At the HSE06+D3 level, SiI3 (R-3) shows a net magnetic moment of 0.00 μB per atom.
At the DFT (r2SCAN) level, CrB-type LuGa shows a net magnetic moment of 0.10 μB per atom.
According to DFT-PBE, Mo5Ge3 (I4/mcm) has a net magnetic moment of 0.00 μB per atom.
At the DFT (r2SCAN) level, LiTb2CdPb2 (P3m1) (remark: 4f moments left out) shows a net magnetic moment of 0.00 μB per atom.
At the r²SCAN+rVV10 level, NaGaPb2 (C2221) shows a net magnetic moment of 0.00 μB per atom.
According to r²SCAN+rVV10, AcAgBi2 (P4/nmm) has a net magnetic moment of 0.00 μB per atom.
According to DFT (r2SCAN), NaSbBr2F4 (P42/m) has a net magnetic moment of 0.00 μB per atom.
According to DFT (r2SCAN), La2Al3Ge4 (Cmce) has a net magnetic moment of 0.00 μB per atom.